Calculated properties

Compound & Symmetry & System & Functional & Remark & Result \\
\hline
Rb$_2$KAt$_3$ & No. 164 & neutral $\mathrm{V_{At}}$ center (next to 3 K and 3 Rb), 24-atom supercell & DFT (PBEsol) & doubtful: the moment doesn't fit the electron count, so bands are partly filled on this k-mesh & total magnetization of the cell 0.889 μ_B; largest atomic spin magnetic moment 0.024 μ_B \\
(0 0 1)-oriented ScPdIn$_2$ surface & No. 63 & film thickness 7.3 Å & r2SCAN+D3(BJ)-ATM & doubtful: it includes the strain energy of another functional's geometry & surface energy per unit area 1.50 J/m² \\
YScSb & No. 129 & - & r2SCAN+SOC & - & atomic volume 25.6 Å3/atom \\
IrRh$_2$In$_4$ & No. 166 & - & MACE-MPA-0 (machine-learned potential) & - & elastic constant C$_{44}$ 42.77 GPa; ν (Hill average) 0.309; speed of sound (longitudinal, polycrystalline) 4.093 km/s; isotropic aggregate V$_S$ 2.152 km/s; Debye temperature from elastic constants 269.0 K \\
InAlNSb & P3m1 & - & PET-OMAD-S (machine-learned potential) & - & formation enthalpy -0.01 eV/atom \\
Hf2TiS3Se3 & R3 & - & HSE06+D3 & - & calculated VBM–CBM gap 0.94 eV \\
Ni$_2$AuSn$_4$ & No. 166 & $\mathrm{Zn_{Ni}}$ center, site fraction 1/8 & AM05 & - & average DOS within approximately ±0.4 eV of the Fermi level 0.392 states/eV per atom \\
Mn$_5$FeGeGa & No. 38 & - & hybrid DFT (HSE06) & doubtful & atomic volume 15.8 Å3/atom \\
Ge$_5$Si$_2$C & No. 6 & - & DFT (PBEsol) & - & average DOS within approximately ±0.4 eV of the Fermi level 0.129 states/eV per atom \\
Ta$_4$Mo$_3$ & No. 160 & - & hybrid DFT (HSE06) & doubtful: it includes the strain energy of another functional's geometry & formation enthalpy -0.11 eV/atom \\
Pd3AuSb8 & R-3 & Pb substituting for Sb (next to 1 Au, 2 Pd and 1 Sb), 1 in 16 & hybrid DFT (HSE06) & - & average DOS within approximately ±0.4 eV of the Fermi level 0.276 states/eV per atom \\
K5CuSb2 & R-3m & - & BLYP & - & calculated VBM–CBM gap 0.92 eV \\